DFT results

When neutral Ir_{Co} (next to 4 Si) in iridium cobalt silicide IrCo3Si2 (space group No. 26) (24-atom cell) is calculated with PBEsol+DMFT, the long-time d-shell moment in the paramagnet (maximum over sites) is 0.437 μB and the maximum instantaneous local moment of a d shell is 1.448 μB.
We ran PBEsol+DMFT on the tantalum vanadium tin sulfide TaV2SnS8 (space group No. 10) and found that its long-time d-shell moment in the paramagnet (maximum over sites) is 1.636 μB and its maximum instantaneous local moment of a d shell is 2.240 μB.
When the intermetallic TiAu2Cu (1 1 0) surface (space group No. 123) (4.2 Å film) is calculated with PBEsol+DMFT, the long-time d-shell moment in the paramagnet (maximum over sites) is 0.880 μB, the maximum instantaneous local moment of a d shell is 1.793 μB and the quasiparticle mass enhancement is 1.934.
When intermetallic RhNi5Cu6 (space group No. 10) is calculated with PBEsol+DMFT, the long-time d-shell moment in the paramagnet (maximum over sites) is 0.337 μB, the maximum instantaneous local moment of a d shell is 1.138 μB and the quasiparticle mass enhancement is 1.899.
When the intermetallic NbMoCo4 (10-10) surface (space group No. 164) (4.0 Å film) is calculated with PBEsol+DMFT, the long-time d-shell moment in the paramagnet (maximum over sites) is 0.545 μB, the maximum instantaneous local moment of a d shell is 1.817 μB and the quasiparticle mass enhancement is 1.617.
We ran PBEsol+DMFT on the intermetallic Ta2Nb5 (1 1 0) surface (space group No. 139) (4.6 Å film) and found that its long-time d-shell moment in the paramagnet (maximum over sites) is 0.150 μB, its maximum instantaneous local moment of a d shell is 1.763 μB and its quasiparticle mass enhancement is 1.093.
We ran PBEsol+DMFT on the lanthanum chromium fluoride LaCrF6 (space group No. 225) and found that its long-time d-shell moment in the paramagnet (maximum over sites) is 2.932 μB and its maximum instantaneous local moment of a d shell is 3.015 μB.
When neutral Ti_{Co} in intermetallic Ti3Mo2Co (space group No. 123) (24-atom cell) is calculated with PBEsol+DMFT, the long-time d-shell moment in the paramagnet (maximum over sites) is 0.319 μB and the maximum instantaneous local moment of a d shell is 1.780 μB.
We ran PBEsol+DMFT on the iron tungsten boride FeW7B4 (space group No. 38) (far pair) and found that its long-time d-shell moment in the paramagnet (maximum over sites) is 0.822 μB and its maximum instantaneous local moment of a d shell is 1.960 μB.
We ran PBEsol+DMFT on HfNbTi2O8 (space group C222) and found that its long-time d-shell moment in the paramagnet (maximum over sites) is 0.190 μB and its maximum instantaneous local moment of a d shell is 1.179 μB.
We ran PBEsol+DMFT on the intermetallic MgPtPd4 (0 1 0) surface (space group No. 65) (5.8 Å film) and found that its long-time d-shell moment in the paramagnet (maximum over sites) is 0.080 μB, its maximum instantaneous local moment of a d shell is 0.652 μB and its quasiparticle mass enhancement is 1.089.
We ran PBEsol+DMFT on the strontium nickel platinum silicide Sr2NiPt3Si4 (space group No. 115) and found that its long-time d-shell moment in the paramagnet (maximum over sites) is 0.097 μB, its maximum instantaneous local moment of a d shell is 0.991 μB and its quasiparticle mass enhancement is 1.079.